Y3Co (space group Pnma); r2SCAN meta-GGA; calculated density 5.12 g/cm^3; E_compound − E_competing phases 28 meV atom⁻¹; E_coh 4.30 eV per atom; DOS at EF 0.98 per eV per atom
Mn3FeP4 (space group Pm); r2SCAN meta-GGA; calculated density 5.93 g/cm^3; E_compound − E_competing phases 4 meV atom⁻¹; E_coh 4.01 eV per atom; DOS at EF 0.36 per eV per atom